Computed values

* Fe$_{2}$NiPt$_{2}$Al(20-1) surface (space group P2/m, monoclinic): DFT (r2SCAN) surface formation energy 1.80 J/m2
* La$_{4}$LuON$_{4}$(20-1) surface (space group C2/m, monoclinic): r²SCAN+rVV10 surface formation energy 1.19 J/m2
* NiSi (space group Immm): DFT (r2SCAN) magnetic moment 0.00 μB/atom
* WMoSe$_{2}$S$_{2}$ (space group P3m1, trigonal): the study of doping limits (r²SCAN+rVV10, against HSE06's band edges) n-type doping limit (E$_{CBM}$ − E$_{F}$) -0.95 eV
* MgZn$_{3}$Te$_{4}$ (space group P-43m, cubic), hydrogen interstitial defect (H$_{i}$): the study of a defect (r²SCAN+rVV10, against HSE06's band edges) defect formation enthalpy at mid-gap E$_{F}$ under the growth conditions most favourable to the defect 2.01 eV
* KCuTeO5 (space group P21/m): r²SCAN+rVV10 volume 15.0 Å3/atom
* Ni$_{3}$As$_{5}$ (space group Cmc2$_{1}$, orthorhombic): DFT (r2SCAN) magnetic moment 0.00 μB/atom
* Ta$_{5}$Au$_{4}$C$_{3}$ (space group R-3m, rhombohedral): DFT (r2SCAN) magnetic moment 0.00 μB/atom